{"compound": "CsCu2NiBr8", "space_group": "C2/m", "method": "r2SCAN+U+rVV10", "total magnetic moment per atom [μB per atom]": 0.1}
{"compound": "Ag2CrH2F8", "space_group": "C2/m", "method": "r2SCAN+U", "formation enthalpy [eV per atom]": -1.9}